Calculated properties

Measurements on In2Ge2O7 (C2/m) find a band gap of 4.43 eV. Calculations on In2Ge2O7 (No. 96) with OFR2 yield a computed band gap of 1.9 eV.
Calculations on BiCdTl3 (No. 11) with r2SCAN (remark: doubtful: it includes the strain energy of another functional's geometry) yield a ΔE_f of 0.0 eV/atom.
With PBEsol, we obtain for Pd3S (No. 63) ([100] axis strained uniaxially by -1.5%) a volume per atom of 15 Å³ per atom.
With PBEsol, we obtain for UNaK2Br6 (No. 225) a lowest optical phonon frequency at Γ (imaginary shown as negative) of -47.22 1/cm.